Calculated properties

Calculations on MgMnSeS (Pmm2) with HSE06 hybrid DFT yield a theoretical VBM–CBM gap of 3.40 eV. Calculations on CaZn<sub>4</sub>O<sub>5</sub> (I-4) with HSE06 hybrid DFT yield an E<sub>form</sub> of -1.78 eV/atom.